compound; space group; case; theory; remark; bulk modulus B_0 [GPa]
CoHfScZn; P4mm, #99; -; MACE-MPA-0 (machine-learned potential); -; 90
AuSi; P6_3/mmc, #194; -; r²SCAN; -; 118
Sc6PAs5; C2/m; -; PET-MAD-S 1.6 (machine-learned potential); -; 91
Ni2Si2TiZr; R3m, #160; -; HSE; -; 167
Al3Ga4P3Sb4; R3m, #160; -; SevenNet-0 (machine-learned potential); -; 47
Al2Mo4Nb3; P-3m1, #164; -; MACE-MPA-0 (machine-learned potential); -; 195
InMn2; Cmcm, #63; -; r²SCAN; "not the ground state; doubtful: it relaxed to a cell whose proportions differ from the given one's by over 8%"; 70
SiTe; Cmc2_1, #36; optimized starting from the Cmc2_1 phase; DFT-LDA; -; 33